Simulation summary

1. Ge(100)-(2×1) surface with one OH and one H per dimer (all OH on the same side of the dimer row), etch step (*Ge)2(*GeH)Ge(OH) + HCl(g) → (*Ge)(*GeH)GeCl(OH) + *GeH (HCl breaking the Ge-Ge back bond), the Ge whose 2.45 Å bond is severed, initially bonded to O (1.80 Å) and Ge (2.44, 2.45, 2.52 Å), simulation cell of 1.28 nm²: transition-state theory on rev-vdW-DF2//r²SCAN+rVV10 (remark: r2SCAN+rVV10 missed its lab check on barriers; a higher saddle may lie on the way; a lower path may exist; the saddle covers only a later part of the step) base-10 logarithm of the reaction rate in s⁻¹ per unoccupied site, starting from the gaseous reactant at 1 Torr and 250 °C -9.4, base-10 logarithm of the reaction rate in s⁻¹ per unoccupied site, starting from the gaseous reactant at 1 Torr and 600 °C -4.3
2. α-cristobalite SiO2(101) with 4.9 single silanols per nm², reaction O-Hf(NEt2)3* + H → O-Hf(NEt2)2* + HNEt2 (ligand's removal by a hydrogen atom; following O-H* + Hf(NEt2)4 → O-Hf(NEt2)3* + HNEt2; the grafted Hf is bonded to one O and one OH of the surface), 1.63 nm² cell: transition-state theory on RPBE//r²SCAN+rVV10 (remark: not checked against measurements; a lower path may exist) log₁₀ of the rate of crossing the barrier from the gas, per free site, in s⁻¹, at p = 1 Torr and T = 100 °C -0.9, log₁₀ of the rate of crossing the barrier from the gas, per free site, in s⁻¹, at p = 1 Torr and T = 200 °C 0.4, log₁₀ of the rate of crossing the barrier from the gas, per free site, in s⁻¹, at p = 1 Torr and T = 300 °C 1.2, log₁₀ of the rate of crossing the barrier from the gas, per free site, in s⁻¹, at p = 1 Torr and T = 400 °C 1.8